Crystal & Symmetry & Case & Functional & Remark & max. instantaneous d moment [μ_B] \\
\hline
monoclinic Sn$_4$VSe$_{10}$ & C2/m, monoclinic & 2D sheet, 2-layer stack & PBEsol+DMFT & - & 1.965 \\
NbSn3S8 & P3m1 & Br substituting for S (site 3 of 8), 1 in 24 & PBEsol+DMFT & - & 1.686 \\
Ta3NbCo12 & P-6m2 & neutral Ta vacancy (site 2 of 2), 48-atom cell & PBEsol+DMFT & doubtful: the result may have an error that comes from the set-up or the analysis & 1.735 \\